| Crystal | Symmetry | System | Theory | Remark | Average N-N bond length to 2 neighbors, for one of the defect's two N atoms [Å] | 2nd shortest N-N bond at the defect site [Å] |
|---|---|---|---|---|---|---|
| h-BN | P6_3/mmc, #194 | N-on-B antisite defect complexed with a missing B atom (N_B–v_B), at the measured lattice, charge +2, C2v symmetry | DFT (PBEsol) | the defect's name may not fit its relaxed structure | 1.340 | 1.334 |